Simulation summary

compound	symmetry	theory	result
hexagonal ZnNaCO3F	P-6m2, No. 187	HSE06@PBE	computed band gap 3.89 eV
tetragonal ordered Sn0.5Ge0.5Pb7	P-42m, No. 111	r²SCAN+rVV10+SOC	near-Fermi-level density of states (DOS, window half-width ≈ 0.4 eV) 0.188 states/eV per atom